DFT results

compound & symmetry & system & functional & remark & result \\
\hline
GeSiCSn & I212121 & -1% uniaxial strain along [010] & r²SCAN & - & direction-averaged hole mass mh (harmonic mean) 0.218 m_e; strain energy per atom 0.878 meV per atom; axial stress under uniaxial loading (tensile positive) -1.496 GPa \\
YInPbCl6 & P312, #149 & - & GGA-PBEsol & - & direction-averaged hole mass mh (harmonic mean) 1.713 m_e \\
Na2TaNbO6 & R3, #146 & - & r²SCAN & doubtful & direction-averaged hole mass mh (harmonic mean) 3.984 m_e \\
BaZnGe2O6 & R-3, #148 & lattice parameters set to SrZnGe2O6 values & mTASK & - & direction-averaged hole mass mh (harmonic mean) 1.905 m_e \\
Ga4AlAsN6 & R3, #146 & - & HLE17 & - & direction-averaged hole mass mh (harmonic mean) 1.621 m_e \\
CdB2O4 & I4/m & -3.6% uniaxial strain along [001], other dimensions held & GGA-PBEsol & - & direction-averaged hole mass mh (harmonic mean) 1.432 m_e; strain energy per atom 16.91 meV per atom; axial stress under uniaxial loading (tensile positive) -14.24 GPa \\
ScB4N5 & I-4, #82 & - & GGA-PBEsol & - & direction-averaged hole mass mh (harmonic mean) 1.583 m_e; polycrystalline shear modulus in the Voigt-Reuss-Hill approximation 145.9 GPa; E_VRH 376.7 GPa; C11 452.8 GPa; C12 215.2 GPa \\
ScIn2Ga2N5 & Imm2, #44 & - & mTASK & - & direction-averaged hole mass mh (harmonic mean) 0.640 m_e \\
IrBiS & P213 & -2.4% uniaxial strain along [001] & HSE & doubtful & direction-averaged hole mass mh (harmonic mean) 0.361 m_e \\
SrZnGe2O6 & R-3 & - & mBJ & doubtful & direction-averaged hole mass mh (harmonic mean) 3.000 m_e \\
WMoS3Se & - & sheet, -1% uniaxial strain in its plane, at right angles to a shortest lattice vector & GGA-PBEsol & - & direction-averaged hole mass mh (harmonic mean) 0.514 m_e; strain energy per atom 1.246 meV per atom; uniaxial stress (tension positive) -1.385 N/m \\
PbTiGeO5 & C2/c, #15 & - & r²SCAN & - & direction-averaged hole mass mh (harmonic mean) 0.840 m_e \\
Ga4AlBN6 & P3m1, #156 & - & r²SCAN & - & direction-averaged hole mass mh (harmonic mean) 0.594 m_e \\
Hg3PbS2Se2 & Cmm2, #35 & - & r²SCAN & - & direction-averaged hole mass mh (harmonic mean) 1.313 m_e; 50th-percentile optical transition energy 3.679 eV \\
Sr2SeI2 & R-3m & - & BEEF-vdW & - & direction-averaged hole mass mh (harmonic mean) 1.008 m_e; polycrystalline shear modulus in the Voigt-Reuss-Hill approximation 7.55 GPa; E_VRH 19.20 GPa; C11 35.52 GPa; C12 9.25 GPa \\
C9H9ClN2O2 & P-1, #2 & under biaxial strain of +2.4% in the (001) plane, other dimensions fixed & r2SCAN+D3(BJ)-ATM & - & direction-averaged hole mass mh (harmonic mean) 2.865 m_e; strain energy per atom 0.833 meV per atom; mean in-plane stress σ∥ (positive = tensile) 0.525 GPa \\
FeAsP & P2/m, #10 & - & WC & doubtful: the gap is so narrow that the bands may be inverted & direction-averaged hole mass mh (harmonic mean) 0.506 m_e \\
Na2LaInSe4 & P2/m & - & r2SCAN-L & - & direction-averaged hole mass mh (harmonic mean) 0.499 m_e \\
K2BaMnV2O8 & P-3m1, #164 & (11-20) biaxial strain, ε = +2% & GGA-PBEsol & doubtful & direction-averaged hole mass mh (harmonic mean) 7.033 m_e \\
MgAg2SiTe4 & I-42m & - & LDA & - & direction-averaged hole mass mh (harmonic mean) 0.197 m_e \\
C6H22Br4N2Sn & P-1, #2 & under 3 GPa pressure & r²SCAN & - & direction-averaged hole mass mh (harmonic mean) 2.292 m_e \\
CdZrF6 & P-31c, #163 & - & GGA-PBEsol & - & direction-averaged hole mass mh (harmonic mean) 5.385 m_e \\
C5H5BrClN & Pca21, #29 & under 1.5 GPa pressure & PBEsol+D3 & doubtful & direction-averaged hole mass mh (harmonic mean) 3.558 m_e \\
Sc2Te2ClBr & Cm, #8 & - & MS-PBEl & - & direction-averaged hole mass mh (harmonic mean) 0.828 m_e \\